Simulation summary

r2SCAN+rVV10 run on HfO2:Y (6.25 cat%) in the monoclinic P21/c phase with compensating V_O on 1.56% of sites, epitaxially strained to the (001) plane of the polar phase at 0% biaxial strain, in its own lowest-energy orientation, single Hf30Y2O63 SQS finished: density (ρ) = 9.878 g/cm³, effective infrared-active mode frequency = 343 cm^-1
r2SCAN+rVV10 run on ZrO2:Ba (3.12 cat%) in the monoclinic P21/c phase with compensating V_O on 1.56% of sites, epitaxially strained to the (001) plane of the polar phase at +3% biaxial strain, in its own lowest-energy orientation, single Zr31BaO63 SQS finished: density (ρ) = 5.739 g/cm³, effective infrared-active mode frequency = 333 cm^-1
rev-vdW-DF2 run on solid Zn(Et)2, molecular crystal, space group I41md, 2 formula units per primitive cell finished: mass per unit volume = 1.591 g/cm³, lattice constant a = 9.895 Å, lattice constant c = 5.266 Å, frequency of the lowest optical mode at the Γ point = 39 cm^-1
r2SCAN+rVV10 run on Hf0.5Zr0.5O2 in the tetragonal P42/nmc phase with 6.25% cerium substitution on the cation sublattice, epitaxially strained to the (001) plane of the polar phase at -1% biaxial strain, in its own lowest-energy orientation, single Hf15Zr15Ce2O64 SQS finished: density (ρ) = 8.307 g/cm³, effective infrared-active mode frequency = 197 cm^-1
r2SCAN+rVV10 run on Lu-doped wurtzite GaN with Lu on 16.7% of cation sites, (0001) film, equibiaxial strain -3%, one SQS realization, cell contents Ga40Lu8N48 finished: density (ρ) = 7.237 g/cm³, effective polar phonon frequency (⊥ c) = 563 cm^-1, c-axis effective polar phonon wavenumber = 528 cm^-1
r2SCAN+rVV10 run on Si-substituted Pca2₁ Hf0.5Zr0.5O2, 6.25% of cation sites, (001) film, equibiaxial strain -2%, one SQS realization, cell contents Hf15Zr15Si2O64 finished: density (ρ) = 8.162 g/cm³, effective infrared-active mode frequency = 305 cm^-1
r2SCAN+rVV10 run on tetragonal (P42/nmc) ZrO2 with Gd on 12.5% of the cation sites, Ce on 6.25% of the cation sites and compensating vacancies on 3.12% of the O sites, stress-free, one quasi-random Zr26Gd4Ce2O62 cell (remark: the tetragonal cell is distorted, and is tetragonal only on average) finished: density (ρ) = 6.411 g/cm³, effective infrared-active mode frequency = 244 cm^-1
r2SCAN+rVV10 run on monoclinic (P21/c) ZrO2 with Ce on 6.25% of the cation sites, with the dopants filling adjacent cation planes in turn, normal to the polar phase's b axis, stress-free, Zr30Ce2O64 cell finished: density (ρ) = 5.915 g/cm³, effective infrared-active mode frequency = 340 cm^-1